First-principles data

Q: What does LAK give for a sheet of 2H-SnS2 (P-3m1) (1 layer)?
A: The electron affinity is 4.98 eV.
Experiment gives SnS2 (P-3m1) an electron affinity of 4.2 eV.

Q: What does DFT-PBE give for S<sub>P</sub> (site 1 of 2) in Al<sub>5</sub>AsP<sub>4</sub> (No. 119) (substitution level 1/12)?
A: The calculated widest gap near the Fermi level is 1.494 eV and the calculated gap between filled and empty levels is 0.000 eV.

Q: What does HSE06@PBE give for an atomically thin sheet of O<sub>2</sub>PbSn (No. 129) (4-layer stack)?
A: The electron affinity is 3.73 eV.

Q: What does MACE-MPA-0+D3(BJ) (machine-learned potential) give for the (001) surface of YNbO4 (P2/c) (5.3 Å film)?
A: The surface energy is 1.04 J/m².

Q: What does PET-OMat-S (machine-learned potential) give for the (10-10) facet of ReRu (No. 166) (4.7 Å thick film)?
A: The surface energy is 2.78 J/m².

Q: What does DFT-PBEsol give for the (100) facet of Ag<sub>2</sub>AlCu (No. 119) (7.7 Å thick film)?
A: The work function is 4.41 eV.

Task: estimate the MEAM (force field) result for the (110) surface of L10 CoPt (P4/mmm) (9.5 Å film).
Answer: surface energy 2.38 J/m²

Task: estimate the HSEsol result for Hf<sub>3</sub>O<sub>8</sub>Zr (No. 1).
Answer: calculated widest gap near the Fermi level 5.649 eV and calculated gap between filled and empty levels 5.649 eV

Task: estimate the DFT-PBEsol result for an atomically thin sheet of Bi<sub>2</sub>O<sub>4</sub>Sr.
Answer: ionization energy 4.82 eV

Task: estimate the GFN1-xTB (tight binding) result for S<sub>2</sub>Se<sub>2</sub>WZr (No. 156) (remark: doubtful: it relaxed to a cell whose proportions differ from the given one's by over 8%).
Answer: density of states within about 0.4 eV of the Fermi level 0.304 states/eV per atom

Task: estimate the DFT-PBE result for HfRu (No. 166).
Answer: density of states within about 0.4 eV of the Fermi level 0.259 states/eV per atom

Q: What does DFT (r2SCAN) give for Y<sub>Mg</sub><sup>0</sup> (site 1 of 2) in C14 Mg<sub>2</sub>Y (36-atom cell, Y-rich growth conditions)?
A: The formation energy is 0.31 eV.